Calculated properties

[r2SCAN] Zr3Fe2Ir in P4/mmm: log moment slope with log volume = 3.89, hydrostatic bulk modulus = 130 GPa
[r²SCAN+rVV10] Tl3YAc2S6 in No. 12: field gradient Vzz (Y) = 1.70 ×10²¹ V/m², field gradient's asymmetry (Y) = 0.53, field gradient Vzz (Ac) = 15.4 ×10²¹ V/m², field gradient's asymmetry (Ac) = 0.19
[r²SCAN+rVV10] C10H28Cl4N4O4 in P-1: energy above hull = 315 meV/atom, cohesive energy = 3.87 eV/atom, density = 1.47 g/cm³
[r2SCAN] La4AuGa12 in Im-3m: interband ε2 (0.5 eV) = 96, interband ε2 (0.75 eV) = 77, interband ε2 (1 eV) = 49, interband ε2 (1.25 eV) = 46, interband ε2 (1.5 eV) = 43, interband ε2 (2 eV) = 29
[r²SCAN+rVV10 shifted to the HSE06 gap] Na3La2AcSe6 in No. 12: refractive index at long wavelengths = 2.32, electronic permittivity = 5.41, refractive index at 589 nm = 2.48, birefringence at long wavelengths = 0.115, birefringence at 589 nm = 0.142, Abbe number = 11
[r2SCAN] BaCuAg in I-4m2: absorption of a small sphere in water (400 to 700 nm) = 32 μm²/μm³, absorption of a small sphere in water (700 to 1350 nm) = 5.7 μm²/μm³
[r2SCAN] La2Ir5B4 in No. 69: interband ε2 (3 eV) = 14, interband ε2 (5 eV) = 9.6
[r2SCAN] Hf2PdAu6 in No. 12: plasma frequency = 3.56 eV, rms Fermi velocity = 4.77 ×10⁵ m/s, resistivity times mean free path = 21.0 ×10⁻¹⁶ Ω m², lowest plasma frequency = 2.79 eV, highest plasma frequency = 4.29 eV, resistivity times mean free path along best axis = 16.4 ×10⁻¹⁶ Ω m²
[r²SCAN+rVV10] BaYAuSeS2 in No. 63: electrons per atom (filled shells, Ba 5p) = 6.0, band centre from the valence band top (filled shells, Ba 5p) = -12.88 eV, electrons per atom (filled shells, Y 4d) = 1.9, electrons per atom (filled shells, Au 5d) = 9.6, band centre from the valence band top (filled shells, Au 5d) = -3.87 eV, electrons per atom (filled shells, Se 4p) = 4.9
[HSE06] NaGdO2 in No. 141: calculated least direct gap = 5.44 eV
[r²SCAN+rVV10] RbCoOSe in No. 4: electrons per atom (filled shells, Rb 4p) = 6.0, band centre from the valence band top (filled shells, Rb 4p) = -11.70 eV, electrons per atom (filled shells, Co 3d) = 7.3, band centre from the valence band top (filled shells, Co 3d) = -2.84 eV, electrons per atom (filled shells, O 2p) = 5.2, band centre from the valence band top (filled shells, O 2p) = -4.67 eV
[r²SCAN+rVV10] Cs5PtO2Se in No. 123: volume = 36.1 Å³/atom
[r2SCAN] Zr2NbSn in P4/mmm: absorption of a small sphere in water (400 to 700 nm) = 13 μm²/μm³, absorption of a small sphere in water (700 to 1350 nm) = 4.7 μm²/μm³
[r²SCAN+U] AgNiPtO4 in No. 74: volume = 11.9 Å³/atom
[r2SCAN] IrSbTe in No. 14: mean Bader basin volume (Ir) = 21.5 Å³, mean Bader basin volume (Sb) = 22.4 Å³, mean Bader basin volume (Te) = 25.8 Å³
[r2SCAN] Zr2CuAl in Amm2: volume = 18.7 Å³/atom